Calculated properties

compound; space group; case; functional; remark; result
amorphous phase of In-Ga-Zn-O with 2:1:3 cation stoichiometry; -; "O atom (bonded to 2 In, 1 Ga and 1 Zn; 3.56 Å from the defect) at an O vacancy (charge 0; the missing O was bonded to 1 In and 2 Zn; nearest metals Zn at 1.2 Å, In at 1.8 Å, Zn at 2.5 Å, Zn at 3.3 Å and Zn at 3.3 Å)"; HSE06 on r2SCAN geometries; "such values missed their lab check; a learned potential made the glass"; C_Q (e²qQ/h) of ¹⁷O 2.04 MHz
cyclo[CCHCH2CH2CHCHCH2CH] adsorbed on Pt(111); -; -; RPBE//rev-vdW-DF2; the same calculation in rev-vdW-DF2 missed its lab check; formation energy referenced to gas-phase CH₄ and H₂ 9.78 eV
bimolecular gas-phase addition step N₂H₄ + MoOCl₃ → Mo(NH₂NH)(OH)Cl₃; -; -; transition-state theory with Eckart tunneling on PW6B95-D3(BJ)//ωB97X-D3(BJ); "not checked against measurements; may be far slower at low pressure; the pair may be trapped as a complex"; "log10 k at 100 °C (high-pressure limit, k in cm³ molecule⁻¹ s⁻¹) -20.8; log10 k at 200 °C (high-pressure limit, k in cm³ molecule⁻¹ s⁻¹) -19.9; log10 k at 300 °C (high-pressure limit, k in cm³ molecule⁻¹ s⁻¹) -19.2; log10 k at 400 °C (high-pressure limit, k in cm³ molecule⁻¹ s⁻¹) -18.6"
nitrogen substituting for oxygen near the interface of amorphous Al₂O₃ on amorphous InGaZnO₄; -; 2.7 Å into the amorphous InGaZnO4 from interface 2, at a site bonded to 1 Ga + 2 In + 1 Zn, Fermi level at the VBM of amorphous InGaZnO4, against N2 molecules and O2 molecules; HISS; "one site in one model; not checked against measurements"; formation energy for a defect charge of 0 4.74 eV
amorphous InGaO_x (In/Ga = 1/1); -; "O atom (neighbours Ga at 1.83 Å (which has 4 O), Ga at 1.88 Å (4 O), In at 2.18 Å (6 O); 2.45 Å from the defect) at interstitial H (charge -1; as H on metal; nearest metals Ga at 1.5 Å, Ga at 2.6 Å, Ga at 2.9 Å, In at 2.9 Å and Ga at 3.0 Å)"; LAK ΔSCF on r2SCAN geometries; "not checked against measurements; a learned potential made the glass; usually not the lowest form at this charge; includes a lasting rearrangement of the glass; without the cell's charged background, about 0.2 eV higher per unit of positive charge"; O 1s core-level binding energy shift relative to the O average in the defect-free film -0.40 eV
H/GaAs(110) with 1.5 H atoms nm⁻² adsorbed on the originally clean surface; -; removal of one surface atom as GaH(g), 1.35 nm² surface cell; rev-vdW-DF2//r2SCAN+rVV10; "not checked against measurements; an upper bound"; lowest removal energy found among the sites, with any ligands supplied by the surface 3.01 eV
cuprite (Cu₂O); -; Zn-vacancy pair (Zn_Cu–V_O), in the q = +1 charge state; r²SCAN; such values missed their lab check, which had only other elements; "Cu 2p binding-energy shift from the defect-free crystal in the initial-state approximation (average of 3 atoms 1.9 Å from the defect center) 0.80 eV; Cu 2p binding-energy shift from the defect-free crystal in the initial-state approximation (average of 6 atoms 3.2 Å from the defect center) 0.71 eV; Cu 2p binding-energy shift from the defect-free crystal in the initial-state approximation (average of 3 atoms 3.8 Å from the defect center) 0.43 eV; Cu 2p XPS binding energy shift from the pristine host (initial-state approximation, one atom 4.1 Å away from the defect center) 0.67 eV"
Nb₃Al; Pm-3n, #223; freestanding [110]-oriented nanowire, 0.58 nm in diameter,, modeled as a periodic Al₃Nb₈ cell of 11 atoms; RPBE on rescaled r2SCAN geometries; "partly reconstructed from the ideal cut; functionals differ widely on its moments"; "max. site magnetic moment 0.28 μB; algebraically smallest magnetic moment on any atom (largest moment defined as positive) -0.03 μB; sum of local magnetic moments per 11-atom cell 0.50 μB"
polar orthorhombic (Pca21) HfO2 with Y on 6.25% of the cation sites and P on 6.25% of the cation sites; -; stress-free, one quasi-random Hf28Y2P2O64 cell, single domain, axis 1 the long one and 3 along the polarization as counted from fluorite; DFT-LDA; not checked against measurements; "piezoelectric strain constant d33 -5.6 pm/V; piezoelectric strain constant d31 4.8 pm/V; piezoelectric strain constant d32 -5.3 pm/V; piezoelectric strain constant d15 -3.2 pm/V; piezoelectric strain constant d24 12.8 pm/V; d33,f of a substrate-clamped film along the c axis -5.72 pm/V"
chlorinated monoclinic HfO2(-111), with 9.2 Cl per nm²; -; reaction Hf(CF3COO)2* + 2 Cl* → Hf vacancy + HfCl2(CF3COO)2(g) at a top Hf atom (originally bonded to 4 O and 3 Cl), 1.31 nm² cell; HSE06-D3(BJ)//r2SCAN+rVV10; "not checked against measurements; includes the strain of a crowded layer; may include a rearrangement of the surface"; E_des of the etch product 3.01 eV
amorphous In-Ga-Zn oxide (In:Ga:Zn = 1:3:6); -; "In atom (with a share of the trapped electrons; neighbours O at 2.12, 2.42 and 2.55 Å; H at 1.90 Å; nearest metal Ga at 2.74 Å; 1.69 Å from the defect) at an O vacancy with one H 2.4 Å away (charge -1; as H on metal; the missing O was bonded to 2 In, 1 Ga and 1 Zn; the metals nearest to the vacant site are In at 1.7 Å, Ga at 1.9 Å, Zn at 2.3 Å, In at 2.6 Å and Zn at 3.4 Å)"; LAK ΔSCF on r2SCAN geometries; "not checked against measurements; a learned potential made the glass; it may ionize in a larger cell; metals trap two of the electrons, and in HSE06 such forms are almost never as stable as charge +1; without the cell's charged background, about 0.2 eV higher per unit of positive charge"; In 3d core-level binding energy shift relative to the In average in the defect-free film -0.42 eV
amorphous In-Ga oxide (In:Ga = 2:1); -; Ga atom (bonded to 5 O at 1.83 to 2.06 Å), defect-free, quenched sample 6; r²SCAN; "such values missed their lab check; a learned potential made the glass"; "⁷¹Ga QCC (C_Q) -15.8 MHz; electric-field-gradient (EFG) asymmetry η 0.62"
hydroxylated alpha-phase Al₂O₃ (0001) with 15.3 × 10¹⁴ bridging OH groups per cm²; -; "C atom (in C4H10O2Si; bonded to 2 H, O and C; one of 2 alike) of the adsorbed product of the step O-H* + O-Si(OEt)3* → (O)2Si(OEt)2* + EtOH (earlier: Si(OEt)4 binds at O-H and loses OEt as EtOH), surface coverage 0.73 nm⁻²"; PBEsol ΔSCF on r2SCAN+rVV10 geometries; "its lab check passed, but had no case like this; the product may have lower forms"; EB(C 1s) (adsorbate-free surface E_vac = 0, calibrated to one experimental line) 291.09 eV
O vacancy near the amorphous La₂O₃/amorphous SiO₂ interface; -; 5.8 Å deep in the a-La₂O₃ layer measured from interface 2, bonded to 3 La; HSE; "one site in one model; this method missed its lab check"; one third of the trace of the 139La hyperfine tensor A, atom with the most spin, charge state +1 334.5 MHz
amorphous SiO₂ surface model (OH coverage = 4.1 nm⁻²); -; loss peak (mostly the O-H stretch of hydrogen-bonded OH bonded to Si) in the infrared difference spectrum (after less before, reacting groups only, field normal to the surface, 20 cm-1 line width) of the step O-H* + O-MoOCl3* → (O)2MoOCl2* + HCl (earlier: MoOCl4 binds at O-H and loses Cl as HCl), cell area 1.5 nm²; r2SCAN+rVV10; "such values missed their lab check in r2SCAN+rVV10; one small patch, and a learned potential made the glass; the product may have lower forms"; harmonic vibrational wavenumber ν̃ 3607 cm^-1
transition state of the gas-phase silylation Rh(EtCp)(cod) + SiH4 → Rh(SiH3)(cod) + EtCpH; -; "singlet path, step 1 of 2; EtCpH: 1-ethylcyclopentadiene, cod: 1,5-cyclooctadiene"; ωB97X-D3(BJ); -; "distance between the Rh and C atoms whose bond is broken in the reaction 2.14 angstrom; bond order (Mayer) of the Rh–C bond broken on going from reactants to products 0.88; distance between the H and Si atoms whose bond is broken in the reaction 1.52 angstrom; bond order (Mayer) of the H–Si bond broken on going from reactants to products 0.65; Rh–Si distance (bond formed in the reaction) 2.75 angstrom; Mayer bond index of the Rh-Si bond that the reaction creates 0.33"
Mo₂C; Pbcn, #60; Li at an interstitial site; optB86b-vdW on r2SCAN geometries; not checked against measurements; solution energy of Li relative to bulk Li 2.88 eV
B on Si's site with added H near the interface of pseudomorphic Si0.75Ge0.25 on Si(001); -; 0.7 Å from interface 1 on the Si₀.₇₅Ge₀.₂₅ side; HISS; "one site in one model; the passivant doesn't stay bonded at the defect; not checked against measurements"; H binding energy at fixed charge state q = -1 (free-atom reference, positive = bound) 0.18 eV
gaseous GaMeF; -; name: fluoro(methyl)gallium; binary-encounter-Bethe (BEB) theory on G0W0 levels//ωB97X-D3(BJ); not checked against measurements; "Maxwellian EII rate coefficient at kT_e = 2 eV 2.1e-16 m³/s; Maxwellian EII rate coefficient at kT_e = 3 eV 1.5e-15 m³/s; Maxwellian EII rate coefficient at kT_e = 5 eV 9.2e-15 m³/s; Maxwellian EII rate coefficient at kT_e = 10 eV 4.8e-14 m³/s"
amorphous GaZnO_x (Ga/Zn = 2/1); -; "Ga atom (bonded to 4 O; 3.74 Å from the defect) at an O vacancy with one H 2.3 Å away (charge -1; as H on metal; the missing O was bonded to 2 Ga and 1 Zn; the metals nearest to the vacant site are Zn at 1.2 Å, Ga at 1.7 Å, Ga at 2.5 Å, Ga at 3.0 Å and Ga at 3.1 Å)"; r²SCAN; "not checked against measurements; a learned potential made the glass; metals trap two of the electrons; without the cell's charged background, about 0.2 eV higher per unit of positive charge; with the core hole its sign may differ"; "initial-state Ga 1s core-level binding energy shift relative to the Ga average in the defect-free film -0.09 eV; Ga 1s binding energy shift in the initial-state approximation, relative to the same atom without the defect -0.13 eV"
bare TaN(100) in the cubic structure following oxygen adsorption, 20.8 × 10¹⁴ cm⁻² O added; -; removal of one surface atom as TaO2(g), 0.77 nm² surface cell; r2SCAN+rVV10; "not checked against measurements; a rebuilt layer, which a real surface needn't reach; an upper bound; r2SCAN+rVV10's magnetism here may be an artefact; the slab may be too thin; the starting surface has a lower form"; lowest removal energy found among the sites, with any ligands supplied by the surface 9.67 eV
sinoite (Si₂N₂O); -; interstitial vanadium diffusion, path: the lowest for long-range travel along one line, charge +2; r²SCAN; not checked against measurements; activation barrier for hopping 0.70 eV
O vacancy with 2 added F atoms near the monoclinic HfO₂(001)/amorphous SiO₂ interface; -; 1.5 Å inside the m-HfO₂ layer, measured from interface 1; HSE; "one site in one model; this method missed its lab check"; one third of the trace of the 177Hf hyperfine tensor A, atom with the most spin, charge state -1 -90.8 MHz
amorphous Ga2O3; -; O atom (bonded to 4 Ga at 1.87 to 2.22 Å), defect-free, quenched sample 8; r²SCAN; "such values missed their lab check; a learned potential made the glass"; "C_Q (e²qQ/h) of ¹⁷O 4.15 MHz; electric-field-gradient (EFG) asymmetry η 0.27"
NH/TiN(111) (1 ML, bulk-continuation N sites); -; "O atom (in CH3O3S, which has no bond to the surface; bonded to S; accepting an H bond from N; one of 3 alike) of reacted MeSO3H (split into CH3O3S (with no bond to the surface) and H (on N)), surface coverage 1.08 nm⁻²"; PBEsol ΔSCF on r2SCAN+rVV10 geometries; "not checked against measurements; an idealized termination; other products may be lower; the hole is probably overscreened in this small cell"; core-level O 1s binding-energy shift (relative to O bonded to S in gaseous MeSO3H, after adding the adsorbate-free surface's work function) -4.48 eV
reaction Rh(hfac)(CO)2* → Rh(CO)2* + hfac* on Rh(111) precovered with 10.2 Si per nm²; -; 1.57 nm² cell, hfac: hexafluoroacetylacetonate; harmonic transition-state theory on RPBE//rev-vdW-DF2; may be too fast, as any rise to the separated fragments isn't counted; log10 of the reactive sticking probability at 300 °C 0.0
reaction Ir(CH2CHCH2)(CO)3(g) + 7/2 H2(g) → Ir(s) + 3 CO(g) + 3 CH4(g); -; -; rev-vdW-DF2; this method missed its lab check, putting depositions too far uphill; "ΔE_elec of reaction -1.45 eV; reaction free energy at 200 °C with each gas at 1 bar -2.26 eV; reaction free energy at 300 °C with each gas at 1 bar -2.50 eV; reaction free energy at 400 °C with each gas at 1 bar -2.72 eV"
the second transition state in the aqueous cleavage of the Si-H bond of Si(GeH3)3-H (a cluster model of SiGe) by HF2⁻ with NH4⁺; -; "3 further explicit waters, etchant at 1 mol/L, its parts already together, associative path; at this point: Si-H breaks and H transfer"; B3LYP-D4/C-PCM; -; "internuclear distance of the scissile Si–H bond to the leaving group 1.854 angstrom; imaginary-mode frequency νi (magnitude) 272 cm^-1"
amorphous SiOₓ with x = 1.5 (modelled as Si44O66); -; one Ar atom, at one cell's lowest site, centred 3.36 Å from the nearest atom of the undisturbed glass, closest contact Ar to O 3.38 Å, at rest; r2SCAN+rVV10; the glass is a bond-switching model; "highest harmonic vibrational wavenumber of the guest in the rigid glass 60 cm^-1; 2nd highest harmonic normal-mode frequency of the gas species with the glass network fixed 40 cm^-1; harmonic wavenumber ν̃ of the 3rd highest guest mode in a rigid glass matrix 30 cm^-1"
amorphous InZnO_x (In/Zn = 1/3); -; "O atom (bonded to 2 In and 1 Zn; 2.90 Å from the defect) at an O vacancy holding one H (charge +1; as H on metal; the missing O was bonded to 4 Zn; nearest metals Zn at 1.9 Å, Zn at 2.0 Å, Zn at 2.1 Å, Zn at 2.7 Å and Zn at 3.4 Å)"; LAK on r2SCAN geometries; "such values missed their lab check; a learned potential made the glass"; C_Q (e²qQ/h) of ¹⁷O 3.95 MHz
the aqueous cleavage of the Si-O bond of SiF3-OSiH3 (a cluster model of SiO2) by HF2⁻; -; 1 further explicit water, etchant at 1 mol/L, associative path; ωB97M-V/SMD//B3LYP-D4; "this method missed its lab check; no saddle was found, so a constrained structure stands in for it; with so few waters the separated reactants lie too high, so the etchant seems too reactive"; ΔG‡(TS1) vs. separated reactants (Si–F formation + H transfer, 25 °C) 27.3 kJ mol⁻¹
cubic zinc-blende GaN with 37.5% of the cations substituted by Zn and 12.5% by Mo; -; unstressed, disorder represented by a single Ga₂₄Zn₁₈Mo₆N₄₈ quasirandom cell; r2SCAN+rVV10; -; "effective coordination of N atoms 3.7; d_mean(N), bond length 1.951 angstrom"